Computed values

orthorhombic CrGaCdO4 (#74) / r2SCAN+U / electron density of states mass 0.32 m_e / effective density of conduction states at 300 K 4.5e+18 per cm³ / distance to the next conduction band of its spin 0.88 eV / hole mass 3.4 m_e / hole density of states mass 7.1 m_e / effective density of valence states at 300 K 4.7e+20 per cm³
AgBiSnSe3 (P21/m) / r2SCAN+rVV10 / electron density of states mass 0.95 m_e / effective density of conduction states at 300 K 2.3e+19 per cm³ / distance to the next conduction band 0.11 eV / hole mass 0.46 m_e / hole density of states mass 2.0 m_e / effective density of valence states at 300 K 6.9e+19 per cm³